DFT results

At the r2SCAN level, Ti$_2$ScC$_2$N [No. 139] shows an E$_f$ of -1.3 eV/atom.

At the r2SCAN+rVV10 level, NbPSe [No. 166] shows an E$_f$ of -0.8 eV/atom.

At the r2SCAN+rVV10 level, CuPdVP$_2$ [No. 62] shows an E$_f$ of -0.5 eV/atom.

At the r2SCAN level, AlIn$_5$O$_4$ [No. 2] shows an E$_f$ of -1.6 eV/atom.

According to r2SCAN, Hf$_2$Au$_2$O$_5$ [No. 10] has an E$_f$ of -2.5 eV/atom.

According to r2SCAN+rVV10, InCu$_6$P$_3$ [No. 25] has an E$_f$ of -0.1 eV/atom.

At the r2SCAN level, K2Ba(O2)2 [I4/mmm] shows an E$_f$ of -0.4 eV/atom.

According to r2SCAN+rVV10, CoRhZrTe6 [#6] has an E$_f$ of -0.6 eV/atom.

At the r2SCAN+U level, TiBa$_2$F$_6$ [No. 61] shows an E$_f$ of -3.9 eV/atom.

At the r2SCAN+rVV10 level, SbBr [No. 11] shows an E$_f$ of -0.4 eV/atom.

According to r2SCAN, CoPN$_2$ [No. 43] has an E$_f$ of -0.2 eV/atom.

According to r2SCAN+rVV10, PtSi2As4 [C2/m] has an E$_f$ of -0.3 eV/atom.

According to r2SCAN, Ti$_2$GeWN$_6$ [No. 33] has an E$_f$ of -0.9 eV/atom.

At the r2SCAN+rVV10 level, IrAsSe$_4$ [No. 10] (without spin polarization) shows an E$_f$ of -0.3 eV/atom.

According to r2SCAN+U, CrAuCuO$_5$ [No. 33] has an E$_f$ of -1.0 eV/atom.

According to r2SCAN+rVV10, Ni3N [P6322] has an E$_f$ of 0.0 eV/atom.

At the PBEsol level, LuFeGe2 [Cmcm] shows an E$_f$ of -0.5 eV/atom.

At the r2SCAN level, PdFe$_5$ [No. 123] shows an E$_f$ of 0.0 eV/atom.

According to r2SCAN+U, Cu5FeRh6O13 [P-6m2] has an E$_f$ of -1.0 eV/atom.

At the r2SCAN level, InBa$_3$N$_3$ [No. 11] shows an E$_f$ of -0.6 eV/atom.

According to r2SCAN, NbSc$_3$N$_4$ [No. 139] has an E$_f$ of -2.0 eV/atom.

At the r2SCAN level, Sn$_2$AgHf [No. 5] shows an E$_f$ of -0.2 eV/atom.

At the r2SCAN level, Y$_2$SrSe$_4$ [No. 10] shows an E$_f$ of -2.2 eV/atom.

According to r2SCAN, Ga$_9$W [No. 8] has an E$_f$ of 0.0 eV/atom.